{"compound": "HgAl2Ge2O6", "space_group": "P-31m, trigonal", "method": "HSE06", "static dielectric constant": 7.2}
{"compound": "TiSn3O8", "space_group": "Immm, orthorhombic", "method": "HSE06", "static dielectric constant": 19.8}
{"compound": "Al3O3(PO4)", "space_group": "R3m", "method": "r2SCAN", "static dielectric constant": 7.0}
{"compound": "aluminum oxide (Al2O3)", "space_group": "Cm, monoclinic", "experimental value": "Al2O3 (phase not stated): static permittivity = 10 (alumina)", "method": "r2SCAN", "static dielectric constant": 7.4}
{"compound": "ordered Ba0.5Ca0.5O2", "space_group": "P-1, triclinic", "method": "PBE0", "static dielectric constant": 14.2}
{"compound": "columbite-type manganese metavanadate", "method": "r2SCAN+U, with HSE06's ε∞", "static dielectric constant": 24.5}
{"compound": "BaNbO2N", "space_group": "Pmc21", "method": "r2SCAN", "static dielectric constant": 33.2}
{"compound": "SrC2N4H2", "space_group": "C2/c, monoclinic", "method": "r2SCANh", "static dielectric constant": 6.8}
{"compound": "Bi3S4Cl", "space_group": "C2/m, monoclinic", "method": "r2SCAN", "static dielectric constant": 32.3}
{"compound": "BiSbB6O12", "space_group": "P2", "method": "r2SCANh", "static dielectric constant": 9.7}
{"compound": "CaGa3AlThN6", "space_group": "P1", "method": "PBEsol", "static dielectric constant": 17.2}
{"compound": "Cs2LiPO4", "space_group": "Cmc21", "method": "r2SCAN", "static dielectric constant": 7.4}
{"compound": "HgBe3Te4", "space_group": "C2", "method": "HSEsol", "static dielectric constant": 10.1}
{"compound": "Tl3In3Se2S4", "space_group": "C2/m, monoclinic", "method": "r2SCAN", "static dielectric constant": 42.8}
{"compound": "Zn4BeS5", "space_group": "I-4m2", "method": "HSE06", "static dielectric constant": 8.2}
{"compound": "InSb2S4Cl", "space_group": "C2/m", "method": "r2SCAN+rVV10", "static dielectric constant": 16.0}
{"compound": "Y3Ta2NbO12", "space_group": "C2/c, monoclinic", "method": "r2SCAN", "static dielectric constant": 19.1}
{"compound": "FeAl2O4", "space_group": "I41/amd", "method": "PBEsol+U", "static dielectric constant": 11.1}
{"compound": "MgV4O9", "space_group": "P4/n, tetragonal", "method": "r2SCAN+U, with HSE06's ε∞", "static dielectric constant": 10.0}
{"compound": "K2MgTe2", "space_group": "Cmc2_1, orthorhombic", "method": "r2SCAN+rVV10", "static dielectric constant": 7.1}
{"compound": "BiAsO3", "space_group": "P2_1, monoclinic", "method": "r2SCAN+D4", "static dielectric constant": 16.0}
{"compound": "KNaNbOF5", "space_group": "Pna2_1, orthorhombic", "method": "r2SCAN", "static dielectric constant": 5.6}
{"compound": "Ta3Rh3Sb4", "space_group": "I-43d, cubic", "method": "r2SCAN", "static dielectric constant": 100.7}
{"compound": "Ba3SrNiO5", "space_group": "P4/nmm", "method": "r2SCAN+U, with HSE06's ε∞", "static dielectric constant": 38.1}
{"compound": "copper titanate (CuTiO3)", "space_group": "Cc, monoclinic", "method": "r2SCAN+U, with HSE06's ε∞", "static dielectric constant": 25.3}
{"compound": "MnSi4P5", "space_group": "P1, triclinic", "method": "r2SCAN", "static dielectric constant": 23.7}
{"compound": "Ge4Si5O18", "space_group": "C2/c, monoclinic", "method": "r2SCAN", "static dielectric constant": 5.2}
{"compound": "silver bismuth disulfide (AgBiS2)", "space_group": "R-3m, rhombohedral", "method": "r2SCAN", "static dielectric constant": 88.2}
{"compound": "LaGaN2", "space_group": "P2_12_12_1, orthorhombic", "method": "r2SCAN", "static dielectric constant": 26.3}
{"compound": "CmTiMoO6", "space_group": "Pna2_1, orthorhombic", "method": "r2SCAN+U, with HSE06's ε∞", "static dielectric constant": 49.0}
{"compound": "Li4LuSc3C2O4", "space_group": "R3m, rhombohedral", "method": "r2SCAN", "static dielectric constant": 47.5}
{"compound": "As2O3", "space_group": "P21", "experimental value": "As2O3 (senarmontite type, Fd-3m): static permittivity = 3.3", "method": "r2SCAN+D4", "static dielectric constant": 7.0}